{"compound": "NiFeVO₅", "space_group": "No. 15", "system": "transition: Néel", "method": "r2SCAN fit to orders, Monte Carlo", "Néel temperature from energy mapping [K]": 347}
{"compound": "Lu₂MnO₂I₄", "space_group": "No. 115", "system": "transition: Néel", "method": "r2SCAN+rVV10 fit to orders, Monte Carlo", "Néel temperature from energy mapping [K]": 141}
{"compound": "BiCo₂F₉", "space_group": "No. 5", "method": "r2SCAN+U fit to orders, Monte Carlo", "Néel temperature from energy mapping [K]": 148}
{"compound": "GaCrTe₃", "space_group": "No. 160", "system": "transition: Néel", "method": "r2SCAN+rVV10 fit to orders, Monte Carlo", "Néel temperature from energy mapping [K]": 149}
{"compound": "RbMn₂CuAs₂", "space_group": "No. 139", "system": "transition: Néel", "method": "r2SCAN+rVV10 fit to orders, Monte Carlo", "Néel temperature from energy mapping [K]": 693}
{"compound": "MnB₂O₄", "space_group": "No. 82", "system": "transition: Néel", "method": "r2SCAN+U fit to orders, Monte Carlo", "Néel temperature from energy mapping [K]": 32}
{"compound": "VO(OH) (vanadium oxyhydroxide)", "space_group": "No. 7", "system": "transition: Néel", "method": "r2SCAN+U fit to orders, Monte Carlo", "Néel temperature from energy mapping [K]": 141}
{"compound": "Hg3MnS2F6", "space_group": "P-3m1", "method": "r2SCAN+rVV10 fit to orders, Monte Carlo", "Néel temperature from energy mapping [K]": 2}
{"compound": "CsFeO₂", "space_group": "No. 46", "system": "transition: Néel", "method": "r2SCAN+rVV10 fit to orders, Monte Carlo", "Néel temperature from energy mapping [K]": 1195}
{"compound": "CoF3", "space_group": "C2/c", "method": "r2SCAN+U fit to orders, Monte Carlo", "Néel temperature from energy mapping [K]": 370, "experiment": "CoF3 (R-3c): Néel temperature 460 K (Mössbauer spectroscopy)"}
{"compound": "MnBr₂ (manganese(II) bromide)", "space_group": "No. 122", "method": "r2SCAN+U+rVV10 fit to orders, Monte Carlo", "Néel temperature from energy mapping [K]": 100, "experiment": "MnBr2 (P-3m1): Néel temperature 2.16 K (heat capacity maximum)"}
{"compound": "MnTcO₃", "space_group": "No. 161", "method": "r2SCAN+U+rVV10 fit to orders, Monte Carlo", "Néel temperature from energy mapping [K]": 462}